Calculations on CaMgLaWO6 (Cm) with r²SCAN yield a lowest optical phonon frequency at Γ (imaginary shown as negative) of 71.66 1/cm. With r²SCAN, we obtain for BaMgZrSe4 (P4/nbm) (+2.4% biaxial strain in the (001) plane) a length of lattice vector a of 8.478 Å, a cell length c of 6.609 Å, a volumetric mass density of 3.976 g/cm3, an average nearest-neighbor distance ⟨d_NN⟩ of 2.691 Å, a shortest bond length from Mg to its first coordination sphere of 2.627 Å and a largest Mg–ligand distance in the first coordination shell of 2.627 Å.